First-principles data

Formula	Method	γ [J/m2]	Critical Δμ for surface clearing [eV]	Averaged surface stress [N/m]	Phase-boundary distance [eV]	Energy of segregation [eV]
B solute in (001)-oriented Si (+4% strain) in contact with As at Δμ = 0 eV	r2SCAN meta-GGA	0.573	-0.871	2.01	0.75	0.0559